Sc vacancy in SrAgScTe3 (space group Pnma) was studied in r2SCAN+rVV10 with HSE06 band edges (remark: further charges may be stable), where its no. of unpaired e⁻ (charge +1) equals 0.00, its no. of unpaired e⁻ (charge -2) equals 1 and its no. of unpaired e⁻ (charge -3) equals 0.00. Barium-site yttrium (Y<sub>Ba</sub>) in BaF<sub>12</sub>Sb<sub>2</sub> (space group P-1) was studied in r2SCAN+rVV10 with HSE06 band edges, where its no. of unpaired e⁻ (charge +1) equals 0.00, its no. of unpaired e⁻ (charge 0) equals 1 and its no. of unpaired e⁻ (charge -1) equals 0.00. A vacant scandium site (Va<sub>Sc</sub>) in double perovskite Ba<sub>2</sub>O<sub>6</sub>ScTa (space group Fm-3m) was studied in r2SCAN with HSE06 band edges, where its no. of unpaired e⁻ (charge +3) equals 0.00, its no. of unpaired e⁻ (charge +2) equals 1, its no. of unpaired e⁻ (charge +1) equals 0.00 and its no. of unpaired e⁻ (charge -3) equals 0.00. Ta vacancy in CaBi2Ta2O9 (space group Cmc21) was studied in r2SCAN with HSE06 band edges, where its no. of unpaired e⁻ (charge +3) equals 0.00, its no. of unpaired e⁻ (charge +1) equals 0.00, its no. of unpaired e⁻ (charge 0) equals 1, its no. of unpaired e⁻ (charge -1) equals 2, its no. of unpaired e⁻ (charge -2) equals 1 and its no. of unpaired e⁻ (charge -3) equals 0.00. Within r2SCAN with HSE06 band edges, oxygen-site carbon (C<sub>O</sub>) in B<sub>2</sub>Ba<sub>4</sub>N<sub>4</sub>O (space group Cmce) is found to have a no. of unpaired e⁻ (charge +4) of 0.00, a no. of unpaired e⁻ (charge +3) of 1, a no. of unpaired e⁻ (charge +2) of 0.00, a no. of unpaired e⁻ (charge +1) of 3, a no. of unpaired e⁻ (charge 0) of 2 and a no. of unpaired e⁻ (charge -1) of 1. Within r2SCAN with HSE06 band edges, an indium-on-vanadium antisite defect (In<sub>V</sub>) in InO<sub>4</sub>V-III is found to have a no. of unpaired e⁻ (charge +3) of 1, a no. of unpaired e⁻ (charge +2) of 2, a no. of unpaired e⁻ (charge +1) of 1, a no. of unpaired e⁻ (charge 0) of 0.00 and a no. of unpaired e⁻ (charge -2) of 0.00. Within r2SCAN with HSE06 band edges, beryllium-site vanadium in Be<sub>4</sub>SeTe<sub>3</sub> (space group P-4m2) (2g site at (0, 0.5, 0.61)) is found to have a no. of unpaired e⁻ (charge +1) of 2, a no. of unpaired e⁻ (charge 0) of 3 and a no. of unpaired e⁻ (charge -1) of 4. Within r2SCAN with HSE06 band edges, copper-site europium (Eu<sub>Cu</sub>) in AsCuGeS (space group R3m) (remark: further charges may be stable) is found to have a no. of unpaired e⁻ (charge +1) of 7. Within r2SCAN with HSE06 band edges, oxygen-site nitrogen (N<sub>O</sub>) in Ag<sub>2</sub>CaO<sub>4</sub> (space group I4<sub>1</sub>/a) is found to have a no. of unpaired e⁻ (charge +2) of 1, a no. of unpaired e⁻ (charge +1) of 0.00 and a no. of unpaired e⁻ (charge 0) of 1. Within r2SCAN with HSE06 band edges, a vacant selenium site (Va<sub>Se</sub>) in PRuSe (space group P2<sub>1</sub>/c) is found to have a no. of unpaired e⁻ (charge +2) of 0.00, a no. of unpaired e⁻ (charge +1) of 1 and a no. of unpaired e⁻ (charge 0) of 0.00. Within r2SCAN+rVV10 with HSE06 band edges, zirconium-site niobium (Nb<sub>Zr</sub>) in 1T-S<sub>2</sub>Zr is found to have a no. of unpaired e⁻ (charge +1) of 0.00, a no. of unpaired e⁻ (charge 0) of 1 and a no. of unpaired e⁻ (charge -1) of 2. Within r2SCAN+rVV10 with HSE06 band edges, arsenic-site germanium (Ge<sub>As</sub>) in AsSr (space group P-62m) (Wyckoff position 4h (1/3, 2/3, 0.21)) is found to have a no. of unpaired e⁻ (charge +1) of 2 and a no. of unpaired e⁻ (charge -1) of 0.00. Interstitial In in chalcopyrite AgInSe2 (space group I-42d) was studied in r2SCAN+rVV10 with HSE06 band edges (remark: further charges may be stable), where its no. of unpaired e⁻ (charge +3) equals 0.00, its no. of unpaired e⁻ (charge +2) equals 1 and its no. of unpaired e⁻ (charge +1) equals 0.00. Within r2SCAN+rVV10 with HSE06 band edges, Mn on Mg's site in MgGeSb2 (space group I-42d) is found to have a no. of unpaired e⁻ (charge 0) of 5. Within r2SCAN with HSE06 band edges, N on O's site in Mg3Nb2O8 (space group Cmce) (site 8f at 0 0.0 0.24) is found to have a no. of unpaired e⁻ (charge +1) of 2, a no. of unpaired e⁻ (charge 0) of 1 and a no. of unpaired e⁻ (charge -1) of 0.00. Within r2SCAN+rVV10 with HSE06 band edges, selenium-site bromine (Br<sub>Se</sub>) in AgP<sub>2</sub>ScSe<sub>6</sub> (space group P-31c) is found to have a no. of unpaired e⁻ (charge +1) of 0.00, a no. of unpaired e⁻ (charge 0) of 1 and a no. of unpaired e⁻ (charge -1) of 0.00. Barium-site potassium (K<sub>Ba</sub>) in BaBi<sub>2</sub>O<sub>6</sub> (space group P-31m) was studied in r2SCAN with HSE06 band edges, where its no. of unpaired e⁻ (charge +1) equals 0.00, its no. of unpaired e⁻ (charge 0) equals 1 and its no. of unpaired e⁻ (charge -1) equals 0.00. Calcium-site lithium (Li<sub>Ca</sub>) in Ca<sub>3</sub>O<sub>6</sub>W (space group R-3) was studied in r2SCAN with HSE06 band edges, where its no. of unpaired e⁻ (charge +1) equals 0.00, its no. of unpaired e⁻ (charge 0) equals 1 and its no. of unpaired e⁻ (charge -1) equals 0.00. Within r2SCAN with HSE06 band edges, silver-site europium (Eu<sub>Ag</sub>) in AgBaS<sub>3</sub>Sc (space group Pnma) (remark: further charges may be stable) is found to have a no. of unpaired e⁻ (charge +1) of 7. Gallium-site nickel (Ni<sub>Ga</sub>) in wurtzite GaN was studied in r2SCAN with HSE06 band edges (remark: further charges may be stable), where its no. of unpaired e⁻ (charge 0) equals 3 and its no. of unpaired e⁻ (charge -1) equals 2. A vacant phosphorus site (Va<sub>P</sub>) in Au<sub>3</sub>P<sub>7</sub>Sn (space group P2<sub>1</sub>/m) (2e Wyckoff site, (x, y, z) = (0.26, 0.25, 0.71)) was studied in r2SCAN with HSE06 band edges (remark: further charges may be stable), where its no. of unpaired e⁻ (charge 0) equals 1, its no. of unpaired e⁻ (charge -1) equals 0.00, its no. of unpaired e⁻ (charge -2) equals 1 and its no. of unpaired e⁻ (charge -3) equals 0.00. Indium-site zinc (Zn<sub>In</sub>) in InPS<sub>4</sub> (space group I-4) was studied in r2SCAN with HSE06 band edges, where its no. of unpaired e⁻ (charge +1) equals 0.00, its no. of unpaired e⁻ (charge 0) equals 1 and its no. of unpaired e⁻ (charge -1) equals 0.00. Within r2SCAN+rVV10 with HSE06 band edges, a phosphorus-on-indium antisite defect (P<sub>In</sub>) in As<sub>3</sub>In<sub>4</sub>P (space group P-43m) (remark: further charges may be stable) is found to have a no. of unpaired e⁻ (charge +2) of 0.00 and a no. of unpaired e⁻ (charge +1) of 1. Rubidium-site barium (Ba<sub>Rb</sub>) in O<sub>5</sub>PRbTi (space group Pna2<sub>1</sub>) (Wyckoff position 4a (0.12, 0.78, 0.25)) was studied in r2SCAN with HSE06 band edges (remark: further charges may be stable), where its no. of unpaired e⁻ (charge +1) equals 0.00 and its no. of unpaired e⁻ (charge 0) equals 1. Interstitial calcium (Ca<sub>i</sub>) in Al<sub>2</sub>CaO<sub>4</sub>-II was studied in r2SCAN with HSE06 band edges (remark: further charges may be stable), where its no. of unpaired e⁻ (charge +2) equals 0.00 and its no. of unpaired e⁻ (charge +1) equals 1. Within r2SCAN with HSE06 band edges, F vacancy in Ba2CaF6 (space group Immm) (site 4h at 0 0.28 0.5) (remark: further charges may be stable) is found to have a no. of unpaired e⁻ (charge +1) of 0.00, a no. of unpaired e⁻ (charge 0) of 1 and a no. of unpaired e⁻ (charge -1) of 0.00. An aluminum-on-lithium antisite defect (Al<sub>Li</sub>) in AlLi<sub>5</sub>O<sub>4</sub> (space group Pbca) (crystallographic site 8c, frac. coords. [0.1, 0.14, 0.13]) was studied in r2SCAN with HSE06 band edges (remark: further charges may be stable), where its no. of unpaired e⁻ (charge +2) equals 0.00, its no. of unpaired e⁻ (charge +1) equals 1 and its no. of unpaired e⁻ (charge 0) equals 0.00. Within r2SCAN with HSE06 band edges, oxygen-site nitrogen (N<sub>O</sub>) in BaGaNdO<sub>4</sub> (space group P2<sub>1</sub>2<sub>1</sub>2<sub>1</sub>) (Wyckoff position 4a (0.16, 0.75, 0.47)) is found to have a no. of unpaired e⁻ (charge +3) of 2, a no. of unpaired e⁻ (charge +2) of 1, a no. of unpaired e⁻ (charge +1) of 0.00, a no. of unpaired e⁻ (charge 0) of 1 and a no. of unpaired e⁻ (charge -1) of 0.00. A vacant calcium site (Va<sub>Ca</sub>) in B<sub>14</sub>CaMg (space group Imma) was studied in r2SCAN with HSE06 band edges, where its no. of unpaired e⁻ (charge +1) equals 1, its no. of unpaired e⁻ (charge 0) equals 0.00, its no. of unpaired e⁻ (charge -1) equals 1 and its no. of unpaired e⁻ (charge -2) equals 0.00. A nitrogen-on-fluorine antisite defect (N<sub>F</sub>) in BBa<sub>2</sub>FN<sub>2</sub> (space group Pnma) was studied in r2SCAN with HSE06 band edges, where its no. of unpaired e⁻ (charge 0) equals 2, its no. of unpaired e⁻ (charge -1) equals 1 and its no. of unpaired e⁻ (charge -2) equals 0.00. Oxygen-site carbon (C<sub>O</sub>) in B<sub>2</sub>Mg<sub>2</sub>O<sub>5</sub> (space group P-1) (Wyckoff site 2i, x = 0.06, y = 0.86, z = 0.3) was studied in r2SCAN with HSE06 band edges (remark: further charges may be stable), where its no. of unpaired e⁻ (charge +4) equals 0.00, its no. of unpaired e⁻ (charge +2) equals 0.00, its no. of unpaired e⁻ (charge +1) equals 1, its no. of unpaired e⁻ (charge 0) equals 0.00, its no. of unpaired e⁻ (charge -1) equals 1 and its no. of unpaired e⁻ (charge -2) equals 0.00. Interstitial zirconium (Zr<sub>i</sub>) in O<sub>6</sub>Si<sub>2</sub>Zr (space group C2/c) was studied in r2SCAN with HSE06 band edges, where its no. of unpaired e⁻ (charge +4) equals 0.00, its no. of unpaired e⁻ (charge +3) equals 1, its no. of unpaired e⁻ (charge +2) equals 2, its no. of unpaired e⁻ (charge +1) equals 3, its no. of unpaired e⁻ (charge 0) equals 2 and its no. of unpaired e⁻ (charge -1) equals 1.